Computed values

* the reaction BH3* + Br* → BH2* + HBr* on Mo(110) precovered with 6.2 Br per nm², 1.12 nm² cell: optB88-vdW//rev-vdW-DF2 (remark: the same calculation in rev-vdW-DF2 missed its lab check on clean surfaces' barriers; the barrier may be too high, as the path starts above the reactants' lowest state) activation energy relative to the separately adsorbed reactants 2.74 eV, reverse E$_{a}$ relative to isolated adsorbed products 0.81 eV
* the reaction Ru(EtCp)* + O* → Ru(cyclo[C(CH2CH3)CCHCHCH])* + OH* on Ru(10-15): rev-vdW-DF2 (remark: this method missed its lab check; the barrier may be far too high, as the path may not begin at the reactant's lowest pose) activation energy relative to the separately adsorbed reactants 1.58 eV